Q: What does r²SCAN give for CaMo5O8(011) in No. 14?
A: The surface energy is 1.1 J/m².

Task: estimate the r²SCAN result for Cd2V2O7(111) in No. 227 (remark: perhaps lowered by a distortion).
Answer: surface energy 1.1 J/m²

Q: What does r²SCAN give for the (11-21) surface of Ti6O2N in P-31m?
A: The surface energy is 2.1 J/m².

Q: What does r²SCAN give for NiAs-type ZrTe(10-12)?
A: The surface energy is 0.8 J/m².

Q: What does r2SCAN+rVV10 give for Y3SnC(310) in No. 221?
A: The surface energy is 1.5 J/m².

Q: What does r2SCAN+rVV10 give for the (230) surface of MgGa2GeN4 in Pmn21?
A: The surface energy is 2.0 J/m².

Task: estimate the r2SCAN+rVV10 result for the (110) surface of RbCuTe2 in P21/c.
Answer: surface energy 0.3 J/m²

Q: What does r²SCAN give for α-BaZn2As2(011) in No. 62?
A: The surface energy is 0.7 J/m².